DFT results

## alpha-Al2O3 (space group R-3c), Zn on Al's site next to interstitial H, net spin 0 μB at charge 0 and 1 μB at charge -1, in a metastable form at charge 0
DD-r²SCAN results
remark: one charge is never the lowest (negative U)
configuration coordinate displacement ΔQ for the 0/-1 transition: 2.62 amu^½ Å
largest atom displacement on changing charge state, 0/-1: 1.01 angstrom

## zinc-blende GaP (space group F-43m), mercury at the gallium position, net spin 1 μB at charge 0 and 0 μB at charge -1
HISS results
configuration coordinate displacement ΔQ for the 0/-1 transition: 2.04 amu^½ Å
largest atom displacement on changing charge state, 0/-1: 0.11 angstrom

## C interstitial (C_i) near the interface, nitrided SiO2 on 4H-SiC polar faces, 0.6 Å into the amorphous SiO2 from interface 2, the C face, (000-1), of 4H-SiC against nitrided SiO2, bonded to 1 C + 3 Si at charge +2, bonded to 1 C + 2 Si at charge -4
hybrid DFT (HSE06) results
remark: one site in one model; includes a wider rearrangement of the stack; its depth differs with its charge; this method missed its lab check; includes rebonding
configuration coordinate displacement ΔQ for the +2/0 transition: 7.0 amu^½ Å

## wurtzite AlN (space group P63mc), As on Al's site, net spin 1 μB at charge -3 and 0 μB at charge -4
DD-r²SCAN results
remark: one charge is never the lowest (negative U); an unsure charge correction
configuration coordinate displacement ΔQ for the -3/-4 transition: 1.74 amu^½ Å
largest atom displacement on changing charge state, -3/-4: 0.21 angstrom